First-principles data

| crystal | space group | method | remark | heat of formation [eV per atom] |
|---|---|---|---|---|
| trigonal ordered HgBeSe0.5Te1.5 | No. 156 | PET-OMAD-S (machine-learned potential) | - | -0.20 |
| orthorhombic SrCu2O3 | No. 65 | RPA@r²SCAN | - | -1.48 |
| CaYPd2Sn2 | P-3m1 | r²SCAN | - | -0.88 |
| monoclinic Bi3PS3Te3 | No. 6 | r²SCAN+rVV10 | - | -0.18 |
| tetragonal Mn3P | No. 82 | r²SCAN | doubtful | -0.37 |
| tetragonal CaSnSb2 | No. 122 | PBEsol+D3(BJ) | doubtful: it includes the strain energy of another functional's geometry | -0.24 |
| monoclinic CsGa5S8 | No. 12 | HSE06 | doubtful: it includes the strain energy of another functional's geometry | -0.80 |
| tetragonal NbTaGe | No. 139 | r²SCAN | - | -0.37 |